Calculated properties

| compound | space group | method | shear modulus of a randomly oriented polycrystal [GPa] | Young's modulus of a randomly oriented polycrystal [GPa] | Poisson's ratio (polycrystalline average) | C11 [GPa] | C12 [GPa] | C13 [GPa] |
|---|---|---|---|---|---|---|---|---|
| TiOCl | Pmmn, #59 | rVV10 | 32.2 | 78.3 | 0.217 | 150 | 14.4 | 20.4 |